compound	symmetry	case	method	softest optical mode frequency at q = 0 (negative if unstable) [cm⁻¹]
Ti2Nb2Cr6CoNi	P2/m	-	MACE-MPA-0 (machine-learned potential)	88.04
CsNa2As	Fm-3m	-	PBEsol+D3	60.53
IrCo2CuGa4	R-3m	-	DFT (PBEsol)	58.80
MgAl2ZrO6	P-3m1	-	SevenNet-0 (machine-learned potential)	123.4
CdPd2Zn	Fm-3m	-	hybrid DFT (HSE06)	117.6
HfCoAl5	P4/mmm	-	PET-OMat-S (machine-learned potential)	143.2
Al3Y3AgCuZn	P-6	-	PET-OMat-S (machine-learned potential)	96.59
Ca2IrBiO6	R-3	-	DFT (PBEsol)	117.2
Ga2Al5As7	R3m	-	PET-OMat-S (machine-learned potential)	37.15
Fe2RhMn3Ni2	R3m	-	PET-OMat-S (machine-learned potential)	51.87
CO2	Pbcn	-2.25% biaxial strain in the (100) plane	r2SCAN+D3(BJ)	-26.62
GeC	P3m1	at 20 GPa	DFT (PBEsol)	101.1
YAl2GaN4	Cmmm	-	SevenNet-l3i5 (machine-learned potential)	-122.7
CoMo2Ru3	P-6m2	-	SevenNet-0 (machine-learned potential)	24.64
Co2CuSn4	C2/m	-	DFT (PBEsol)	37.92
Y3NiIn5	P-62m	-	hybrid DFT (HSE06)	79.05
Ba2Ag2S2Se	C2/m	-	DFT (PBEsol)	54.62
Mg3CdHf4Co6	Pm	-	PET-OMat-S (machine-learned potential)	68.49
Nb3Mo3SiGe	R3	-	PET-OMAD-S (machine-learned potential)	136.4
InAsS2	R-3m	-	MACE-MPA-0 (machine-learned potential)	-95.60
Ti3Ir4	I4/mmm	-	PET-OMat-S (machine-learned potential)	31.79
CaSiF6	R-3	-	PET-MAD-S 1.6 (machine-learned potential)	97.10
Ag7Pd2	I4/mmm	-	EAM (force field)	36.21
AgZnTaO4	I-4	-	CHGNet 0.3.0 (machine-learned potential)	30.63
C12H12S4	P21/c	at 4 GPa	r2SCAN+D3(BJ)	32.67
NbMnNi2	I4/mmm	-	DFT (PBEsol)	195.9
Zn2CdSe3	Cmc21	-	SevenNet-0+D3(BJ) (machine-learned potential)	44.04
Cu3Bi	I4/mmm	-	hybrid DFT (HSE06)	53.47
Ba2AlSbO6	Fm-3m	-	MACE-MPA-0 (machine-learned potential)	134.0
Sc3SnO2	P63/mmc	-	SevenNet-l3i5 (machine-learned potential)	55.04
Pu2O2S	P-3m1	+1.6% uniaxial strain along [0001]	DFT (r2SCAN)	81.61
V7Li	I4/mmm	-	PET-OMAD-S (machine-learned potential)	103.5